First-principles data

Calculations on heavily Sn-doped InN (P6₃mc) at a doping level of 8.9×10²⁰ cm⁻³ (2.78% of In replaced) (regularly spaced neutral dopants, constrained to the pristine r2SCAN cell, no SO coupling) with r²SCAN (remark: not checked against measurements) yield a folding-corrected band slope dE/dk at the Fermi surface relative to the undoped band's of 1, a Bloch spectral weight of the unfolded band at the Fermi level EF of 98 %, a relative Sn weight in the band's Fermi-surface states of 1.4 % and a projected weight of the undoped band on the atom to be replaced, at the Fermi surface of 1.1 %. With LAK on r2SCAN geometries, we obtain for CdSe:Cl (wurtzite, P6₃mc) with Cl replacing 1.39% of the Se atoms (2.4×10²⁰ cm⁻³) (without spin-orbit coupling, r2SCAN+rVV10 cell size and shape kept as before doping, periodically spaced neutral dopants) (remark: not checked against measurements) a folding-corrected band slope dE/dk at the Fermi surface relative to the undoped band's of 0.99, a Bloch spectral weight of the unfolded band at the Fermi level EF of 97 %, a relative Cl weight in the band's Fermi-surface states of 0.8 % and a projected weight of the undoped band on the atom to be replaced, at the Fermi surface of 0.7 %. With LAK on r2SCAN geometries, we obtain for AlSb (F-43m) with Te on 6.25% of the Sb sites (1.1×10²¹ cm⁻³) (periodic array of neutral dopants, at the undoped r2SCAN+rVV10 lattice, no spin-orbit coupling) (remark: not checked against measurements) a folding-corrected band slope dE/dk at the Fermi surface relative to the undoped band's of 0.98, a Bloch spectral weight of the unfolded band at the Fermi level EF of 93 %, a relative Te weight in the band's Fermi-surface states of 6.2 % and a projected weight of the undoped band on the atom to be replaced, at the Fermi surface of 3.5 %. With r²SCAN, we obtain for Mg-doped GaAlAs2 (P-4m2, 1.4×10²¹ cm⁻³, 12.5% of Al sites substituted) (neutral dopants arranged periodically in an ordered alloy, fixed undoped r2SCAN cell, without spin-orbit interaction) (remark: not checked against measurements) a folding-corrected band slope dE/dk at the Fermi surface relative to the undoped band's of 0.93, a Bloch spectral weight of the unfolded band at the Fermi level EF of 81 %, a relative Mg weight in the band's Fermi-surface states of 1.4 % and a projected weight of the undoped band on the atom to be replaced, at the Fermi surface of 1.1 %. With r²SCAN, we obtain for Bi-doped GaSb (F-43m, 5.5×10²⁰ cm⁻³, 3.12% of Sb sites substituted) (without spin-orbit coupling, r2SCAN+rVV10 cell size and shape kept as before doping, periodically spaced neutral dopants) (remark: not checked against measurements) a zone-folding-corrected conduction-band group velocity relative to the undoped band's, at the Fermi level that one electron per dopant would give of 1.01, a spectral weight retained by the unfolded CB at the energy that one electron per dopant would fill it to of 99 %, a contribution of bismuth orbitals to the conduction band at the hypothetical Fermi surface for one electron per dopant of 1.6 % and a host CB weight on the substitution site before doping (at EF for one electron per dopant) of 1.6 %. With HSE06 on r2SCAN geometries, we obtain for Sn-doped BAs (F-43m, 5.7×10²⁰ cm⁻³, 1.56% of B sites substituted) (regularly spaced neutral dopants, constrained to the pristine r2SCAN cell, no SO coupling) (remark: not checked against measurements) a folding-corrected band slope dE/dk at the Fermi surface relative to the undoped band's of 0.99, a Bloch spectral weight of the unfolded band at the Fermi level EF of 81 %, a relative Sn weight in the band's Fermi-surface states of 5.5 % and a projected weight of the undoped band on the atom to be replaced, at the Fermi surface of 0.7 %. With r2SCAN on r2SCAN+rVV10 geometries, we obtain for 2H-MoTe2 (P63/mmc) with V on 3.12% of the Mo sites (4.1×10²⁰ cm⁻³) (bulk layered crystal, periodic array of neutral dopants, at the undoped r2SCAN+rVV10 lattice, no spin-orbit coupling) (remark: not checked against measurements; the mass is rough, as the band is strongly mixed) a folding-corrected band slope dE/dk at the Fermi surface relative to the undoped band's of 0.93. Calculations on In2O3 (Ia-3) with Mo on 3.12% of the In sites (9.5×10²⁰ cm⁻³) (periodic array of neutral dopants, site beside 6 O, at the undoped r2SCAN lattice, site symmetry -3, no spin-orbit coupling) with r²SCAN (remark: not checked against measurements; another form is close in energy, and other methods may prefer it; dopant states pin the Fermi level, so the carrier count is an estimate) yield a band velocity relative to the undoped band's (corrected for the array's band folding, conduction band, at the level that 0.5 electrons per dopant would reach) of 0.96, a spectral weight kept by the unfolded band (conduction band, at the level that 0.5 electrons per dopant would reach) of 96 %, a share of the band on Mo (conduction band, at the level that 0.5 electrons per dopant would reach) of 1.9 % and a share of the band on the replaced atom before doping (conduction band, at the level that 0.5 electrons per dopant would reach) of 1.9 %. With LAK on r2SCAN geometries, we obtain for heavily Zr-doped GaN (P6₃mc) at a doping level of 6.1×10²⁰ cm⁻³ (1.39% of Ga replaced) (regularly spaced neutral dopants, constrained to the pristine r2SCAN cell, no SO coupling) (remark: not checked against measurements) a folding-corrected band slope dE/dk at the Fermi surface relative to the undoped band's of 0.98, a Bloch spectral weight of the unfolded band at the Fermi level EF of 97 %, a relative Zr weight in the band's Fermi-surface states of 1.2 % and a projected weight of the undoped band on the atom to be replaced, at the Fermi surface of 0.5 %. With HSE06 on r2SCAN geometries, we obtain for 4H-SiC (P63mc) with Be on 1.56% of the C sites (7.6×10²⁰ cm⁻³) (periodic array of neutral dopants, site beside 4 Si (quasi-cubic), at the undoped r2SCAN lattice, site symmetry 3m, no spin-orbit coupling) (remark: not checked against measurements; another form is close in energy, and other methods may prefer it) a ratio of doped to undoped valence-band velocity, folding-corrected, at the level for one hole per dopant of 0.94, a retained spectral weight of the unfolded valence band at the energy corresponding to one hole per dopant of 77 %, a Be-projected weight of the valence band at the energy reached by one hole per dopant of 0.6 % and a valence-band projection onto the replaced host atom prior to doping, at the Fermi level of one hole per dopant of 1.1 %. Calculations on S-doped GaP (F-43m, 7.7×10²⁰ cm⁻³, 3.12% of P sites substituted) (regularly spaced neutral dopants, constrained to the pristine r2SCAN cell, no SO coupling) with r²SCAN (remark: not checked against measurements) yield a folding-corrected band slope dE/dk at the Fermi surface relative to the undoped band's of 0.99, a Bloch spectral weight of the unfolded band at the Fermi level EF of 81 %, a relative S weight in the band's Fermi-surface states of 3.7 % and a projected weight of the undoped band on the atom to be replaced, at the Fermi surface of 1.2 %. With TASK on r2SCAN geometries, we obtain for heavily Be-doped InAlP2 (P-4m2) with 6.25% substitution on the Al sublattice (6.8×10²⁰ cm⁻³) (neutral dopants arranged periodically in an ordered alloy, fixed undoped r2SCAN cell, without spin-orbit interaction) (remark: not checked against measurements) a folding-corrected band slope dE/dk at the Fermi surface relative to the undoped band's of 0.98, a Bloch spectral weight of the unfolded band at the Fermi level EF of 97 %, a relative Be weight in the band's Fermi-surface states of 0.6 % and a projected weight of the undoped band on the atom to be replaced, at the Fermi surface of 0.3 %. With LAK on r2SCAN geometries, we obtain for AlP (F-43m) with Be on 3.12% of the Al sites (7.6×10²⁰ cm⁻³) (periodic array of neutral dopants, at the undoped r2SCAN lattice, no spin-orbit coupling) (remark: not checked against measurements) a folding-corrected band slope dE/dk at the Fermi surface relative to the undoped band's of 0.99, a Bloch spectral weight of the unfolded band at the Fermi level EF of 95 %, a relative Be weight in the band's Fermi-surface states of 1.4 % and a projected weight of the undoped band on the atom to be replaced, at the Fermi surface of 0.5 %. Calculations on SnO2:I (P42/mnm, 2.08% of the O sublattice, [I] = 1.1×10²¹ cm⁻³) (q = 0 dopants in a periodic supercell, undoped-host r2SCAN lattice parameters, site symmetry Cs, scalar-relativistic) with LAK on r2SCAN geometries (remark: not checked against measurements; another form is close in energy, and other methods may prefer it) yield a folding-corrected band slope dE/dk at the Fermi surface relative to the undoped band's of 0.99, a Bloch spectral weight of the unfolded band at the Fermi level EF of 91 %, a relative I weight in the band's Fermi-surface states of 2.4 % and a projected weight of the undoped band on the atom to be replaced, at the Fermi surface of 0.9 %. With HSE06 on r2SCAN geometries, we obtain for AlN (P63mc) with Si on 2.78% of the Al sites (1.3×10²¹ cm⁻³) (periodic array of neutral dopants, at the undoped r2SCAN lattice, site symmetry m, no spin-orbit coupling) (remark: not checked against measurements; another form is close in energy, and other methods may prefer it) a zone-folding-corrected conduction-band group velocity relative to the undoped band's, at the Fermi level that one electron per dopant would give of 0.96, a spectral weight retained by the unfolded CB at the energy that one electron per dopant would fill it to of 88 %, a contribution of silicon orbitals to the conduction band at the hypothetical Fermi surface for one electron per dopant of 5.5 % and a host CB weight on the substitution site before doping (at EF for one electron per dopant) of 1.8 %. Calculations on AlP (F-43m) with Si on 3.12% of the Al sites (7.6×10²⁰ cm⁻³) (periodic array of neutral dopants, at the undoped r2SCAN lattice, no spin-orbit coupling) with r²SCAN (remark: not checked against measurements) yield a folding-corrected band slope dE/dk at the Fermi surface relative to the undoped band's of 0.95, a Bloch spectral weight of the unfolded band at the Fermi level EF of 92 %, a relative Si weight in the band's Fermi-surface states of 6.1 % and a projected weight of the undoped band on the atom to be replaced, at the Fermi surface of 1.6 %. Calculations on Al_Mg-doped MgZnO2 (Pmc21) at 12.5% site fraction, 2.6×10²¹ Al/cm³ (neutral dopants arranged periodically in an ordered alloy, fixed undoped r2SCAN cell, without spin-orbit interaction) with r²SCAN (remark: not checked against measurements) yield a folding-corrected band slope dE/dk at the Fermi surface relative to the undoped band's of 1, a Bloch spectral weight of the unfolded band at the Fermi level EF of 98 %, a relative Al weight in the band's Fermi-surface states of 1.6 % and a projected weight of the undoped band on the atom to be replaced, at the Fermi surface of 1.0 %. Calculations on cubic SiC (3C, F-43m) with 6.25% of the silicon atoms replaced by beryllium (3.0×10²¹ cm⁻³) (ordered neutral dopants, r2SCAN lattice parameters of the pristine host, site symmetry -43m, spin-orbit coupling neglected) with TASK on r2SCAN geometries (remark: not checked against measurements; another form is close in energy, and other methods may prefer it; the band is ill-defined at some k-points; the mass is rough, as the band is strongly mixed) yield a folding-corrected band slope dE/dk at the Fermi surface relative to the undoped band's of 0.92. With r²SCAN, we obtain for heavily N-doped Si3Ge (P-4m2) with 0.694% substitution on the Si sublattice (2.5×10²⁰ cm⁻³) (ordered alloy, q = 0 dopants in a periodic supercell, 4 Si first neighbours, undoped-host r2SCAN lattice parameters, site symmetry Cs, scalar-relativistic) (remark: not checked against measurements) a zone-folding-corrected conduction-band group velocity relative to the undoped band's, at the Fermi level that one electron per dopant would give of 0.94, a spectral weight retained by the unfolded CB at the energy that one electron per dopant would fill it to of 91 %, a contribution of nitrogen orbitals to the conduction band at the hypothetical Fermi surface for one electron per dopant of 0.6 % and a host CB weight on the substitution site before doping (at EF for one electron per dopant) of 0.2 %. Calculations on β-Ga2O3 (C2/m) with substitutional I_O at a concentration of 3.2×10²¹ cm⁻³ (5.56% of O sites) (periodic array of neutral dopants, site next to 3 Ga (1 tetrahedral), undoped r2SCAN lattice, no SOC) with HSE06 on r2SCAN geometries (remark: not checked against measurements; the mass is rough, as the band is strongly mixed) yield a folding-corrected band slope dE/dk at the Fermi surface relative to the undoped band's of 0.95. Calculations on In2O3:Br (Ia-3, [Br] = 4.8×10²⁰ cm⁻³, 1.04% of O sites) (regularly spaced neutral dopants, constrained to the pristine r2SCAN cell, no SO coupling) with LAK on r2SCAN geometries (remark: not checked against measurements) yield a folding-corrected band slope dE/dk at the Fermi surface relative to the undoped band's of 1, a Bloch spectral weight of the unfolded band at the Fermi level EF of 99 %, a relative Br weight in the band's Fermi-surface states of 0.5 % and a projected weight of the undoped band on the atom to be replaced, at the Fermi surface of 0.4 %. Calculations on I-doped ZnSe (F-43m, 3.4×10²⁰ cm⁻³, 1.56% of Se sites substituted) (regularly spaced neutral dopants, constrained to the pristine r2SCAN cell, no SO coupling) with TASK on r2SCAN geometries (remark: not checked against measurements) yield a folding-corrected band slope dE/dk at the Fermi surface relative to the undoped band's of 1, a Bloch spectral weight of the unfolded band at the Fermi level EF of 98 %, a relative I weight in the band's Fermi-surface states of 0.6 % and a projected weight of the undoped band on the atom to be replaced, at the Fermi surface of 0.8 %. With TASK on r2SCAN geometries, we obtain for Y-doped InP (F-43m, 6.1×10²⁰ cm⁻³, 3.12% of In sites substituted) (without spin-orbit coupling, r2SCAN+rVV10 cell size and shape kept as before doping, periodically spaced neutral dopants) (remark: not checked against measurements) a zone-folding-corrected conduction-band group velocity relative to the undoped band's, at the Fermi level that one electron per dopant would give of 0.99, a spectral weight retained by the unfolded CB at the energy that one electron per dopant would fill it to of 92 %, a contribution of yttrium orbitals to the conduction band at the hypothetical Fermi surface for one electron per dopant of 2.1 % and a host CB weight on the substitution site before doping (at EF for one electron per dopant) of 1.7 %. With TASK on r2SCAN geometries, we obtain for F-43m BP with [Ge_B] = 1.3×10²¹ cm⁻³ (3.12% of B sites) (regularly spaced neutral dopants, constrained to the pristine r2SCAN cell, no SO coupling) (remark: not checked against measurements) a folding-corrected band slope dE/dk at the Fermi surface relative to the undoped band's of 1.01, a Bloch spectral weight of the unfolded band at the Fermi level EF of 81 %, a relative Ge weight in the band's Fermi-surface states of 6.3 % and a projected weight of the undoped band on the atom to be replaced, at the Fermi surface of 1.2 %. Calculations on AlP (F-43m) with C on 3.12% of the P sites (7.6×10²⁰ cm⁻³) (periodic array of neutral dopants, at the undoped r2SCAN lattice, no spin-orbit coupling) with TASK on r2SCAN geometries (remark: not checked against measurements) yield a folding-corrected band slope dE/dk at the Fermi surface relative to the undoped band's of 0.98, a Bloch spectral weight of the unfolded band at the Fermi level EF of 97 %, a relative C weight in the band's Fermi-surface states of 2.1 % and a projected weight of the undoped band on the atom to be replaced, at the Fermi surface of 2.6 %. Calculations on ZnO (space group P63mc) doped with 2.6×10²¹ cm⁻³ Hf (6.25% of the Zn sublattice) (ordered neutral dopants, r2SCAN lattice parameters of the pristine host, site symmetry 3m, spin-orbit coupling neglected) with r²SCAN (remark: not checked against measurements; another form is close in energy, and other methods may prefer it) yield a folding-corrected band slope dE/dk at the Fermi surface relative to the undoped band's of 0.91, a Bloch spectral weight of the unfolded band at the Fermi level EF of 76 %, a relative Hf weight in the band's Fermi-surface states of 3.8 % and a projected weight of the undoped band on the atom to be replaced, at the Fermi surface of 2.5 %. Calculations on Zn2SnO4 (P4122) with Cl on 6.25% of the O sites (3.1×10²¹ cm⁻³) (periodic array of neutral dopants, site beside 3 Zn and 1 Sn, at the undoped r2SCAN lattice, no spin-orbit coupling) with TASK on r2SCAN geometries (remark: not checked against measurements) yield a folding-corrected band slope dE/dk at the Fermi surface relative to the undoped band's of 0.95, a Bloch spectral weight of the unfolded band at the Fermi level EF of 87 %, a relative Cl weight in the band's Fermi-surface states of 4.0 % and a projected weight of the undoped band on the atom to be replaced, at the Fermi surface of 3.4 %. With r²SCAN, we obtain for MgZnO2 (Pmc21) with Sn on 6.25% of the Zn sites (1.3×10²¹ cm⁻³) (ordered alloy, periodic array of neutral dopants, at the undoped r2SCAN lattice, no spin-orbit coupling) (remark: not checked against measurements) a zone-folding-corrected conduction-band group velocity relative to the undoped band's, at the Fermi level that one electron per dopant would give of 0.89, a spectral weight retained by the unfolded CB at the energy that one electron per dopant would fill it to of 73 %, a contribution of tin orbitals to the conduction band at the hypothetical Fermi surface for one electron per dopant of 6.1 % and a host CB weight on the substitution site before doping (at EF for one electron per dopant) of 1.9 %. Calculations on Ca-doped InSb (F-43m, 4.5×10²⁰ cm⁻³, 3.12% of In sites substituted) (without spin-orbit coupling, r2SCAN+rVV10 cell size and shape kept as before doping, periodically spaced neutral dopants) with HSE06 on r2SCAN geometries (remark: not checked against measurements) yield a folding-corrected band slope dE/dk at the Fermi surface relative to the undoped band's of 0.89, a Bloch spectral weight of the unfolded band at the Fermi level EF of 92 %, a relative Ca weight in the band's Fermi-surface states of 1.3 % and a projected weight of the undoped band on the atom to be replaced, at the Fermi surface of 0.6 %. Calculations on ZnO (space group P63mc) doped with 1.2×10²¹ cm⁻³ P (2.78% of the Zn sublattice) (q = 0 dopants in a periodic supercell, undoped-host r2SCAN lattice parameters, site symmetry Cs, scalar-relativistic) with TASK on r2SCAN geometries (remark: not checked against measurements; another form is close in energy, and other methods may prefer it) yield a folding-corrected band slope dE/dk at the Fermi surface relative to the undoped band's of 0.92, a Bloch spectral weight of the unfolded band at the Fermi level EF of 89 %, a relative P weight in the band's Fermi-surface states of 2.0 % and a projected weight of the undoped band on the atom to be replaced, at the Fermi surface of 1.2 %. With r²SCAN, we obtain for heavily Cd-doped InAlP2 (P-4m2) with 6.25% substitution on the In sublattice (6.8×10²⁰ cm⁻³) (neutral dopants arranged periodically in an ordered alloy, fixed undoped r2SCAN cell, without spin-orbit interaction) (remark: not checked against measurements) a folding-corrected band slope dE/dk at the Fermi surface relative to the undoped band's of 0.96, a Bloch spectral weight of the unfolded band at the Fermi level EF of 86 %, a relative Cd weight in the band's Fermi-surface states of 4.4 % and a projected weight of the undoped band on the atom to be replaced, at the Fermi surface of 1.1 %. Calculations on the Fd-3m germanium host with beryllium impurities at 3.12% occupancy of the Ge site (1.4×10²¹ cm⁻³) (neutral dopants in a periodic supercell, undoped r2SCAN lattice parameters, without SOC, CBM taken at L) with LAK on r2SCAN geometries (remark: not checked against measurements) yield a folding-corrected band slope dE/dk at the Fermi surface relative to the undoped band's of 0.99, a Bloch spectral weight of the unfolded band at the Fermi level EF of 87 %, a relative Be weight in the band's Fermi-surface states of 2.9 % and a projected weight of the undoped band on the atom to be replaced, at the Fermi surface of 3.1 %.